DFT results

With HSE06+D3(BJ), we obtain for Pt$_3$S$_2$Se$_4$ in P$\bar{3}$m1, no. 164 (remark: doubtful: it relaxed to a cell whose proportions differ from the given one's by over 8%) a volume of 18 Å³/atom.